[DFT-PBE] PdAuCu2Sn4 in Pmm2, 2 + 2 superlattice: average distance from Pd to its 8 nearest neighbors = 2.771 Å